Computed values

A cerium atom occupying a strontium lattice site in Sr3InRhO6 [R-3c] (at the defect's most favorable μ limit) was studied in r2SCAN with HSE06 band edges (remark: further charges may be stable), where its formation energy with Fermi level at valence band top (charge +2) equals -1.22 eV, its formation energy with Fermi level at valence band top (charge +1) equals 0.10 eV and its formation energy with Fermi level at valence band top (charge 0) equals 2.90 eV. Within r2SCAN+rVV10 with HSE06 band edges, Fe on In's site in BiIn3Te6 [P21/m] (site 2e at 0.21 0.25 0.94, in the growth that favours it most) is found to have a formation energy with Fermi level at valence band top (charge +1) of 0.49 eV, a formation energy with Fermi level at valence band top (charge 0) of 0.36 eV, a formation energy with Fermi level at valence band top (charge -1) of 0.81 eV, a formation energy with Fermi level at valence band top (charge -2) of 1.41 eV and a formation energy with Fermi level at valence band top (charge -3) of 1.95 eV. Within r2SCAN with HSE06 band edges, F on Se's site in CuAlTeSe [Cc] (in the growth that favours it most) (remark: further charges may be stable) is found to have a formation energy with Fermi level at valence band top (charge +1) of 1.39 eV and a formation energy with Fermi level at valence band top (charge -1) of 4.09 eV. Within r2SCAN+rVV10 with HSE06 band edges, interstitial Cl in antifluorite K2PtCl6 [Fm-3m] (in equilibrium with the phases into which the crystal would decompose) (remark: further charges may be stable) is found to have a formation energy with Fermi level at valence band top (charge +1) of 0.80 eV, a formation energy with Fermi level at valence band top (charge 0) of 2.64 eV and a formation energy with Fermi level at valence band top (charge -1) of 4.46 eV. Within r2SCAN with HSE06 band edges, interstitial tellurium in Ba4Nb2TeO12 [R3m] (at the defect's most favorable μ limit) (remark: further charges may be stable) is found to have a formation energy with Fermi level at valence band top (charge 0) of 7.97 eV. Te on Zn's site in ZnBeTe2 [Pmn21] (in the growth that favours it most) was studied in r2SCAN+rVV10 with HSE06 band edges, where its formation energy with Fermi level at valence band top (charge +2) equals 1.68 eV, its formation energy with Fermi level at valence band top (charge +1) equals 1.86 eV, its formation energy with Fermi level at valence band top (charge 0) equals 2.40 eV, its formation energy with Fermi level at valence band top (charge -1) equals 3.84 eV and its formation energy with Fermi level at valence band top (charge -2) equals 5.54 eV. Within r2SCAN with HSE06 band edges, an iridium vacancy in Ti2RhIrAs2 [Pm] (Wyckoff position 1b at (0.69, 0.5, 0.56), most favourable chemical potential limit for the defect) is found to have a formation energy with Fermi level at valence band top (charge +1) of 0.74 eV. A chlorine atom occupying a selenium lattice site in In4Se3 [Pnnm] (Wyckoff position 4g (0.34, 0.42, 0), chemical potential limit giving the lowest defect formation energy) was studied in r2SCAN+rVV10 with HSE06 band edges, where its formation energy with Fermi level at valence band top (charge +1) equals -0.18 eV, its formation energy with Fermi level at valence band top (charge 0) equals 0.41 eV and its formation energy with Fermi level at valence band top (charge -1) equals 1.73 eV.